{"compound": "interstitial C near the interface between nitrided SiO2 and the (11-20) face of 4H-SiC", "system": "site 0.1 Å deep on the a-SiO2 side of interface 2, coordination 1 H + 1 N + 1 Si for q = +2, 1 O + 2 Si for q = -2", "method": "TASK", "remark": "one site in one model; one charge is only metastable; the defect moves or rebonds away from this site; the same calculation in HSE06 missed its lab check", "position of the +2/+1 charge transition level relative to the valence-band maximum of 4H-SiC [eV]": -0.14, "position of the +1/0 charge transition level relative to the valence-band maximum of 4H-SiC [eV]": -0.23}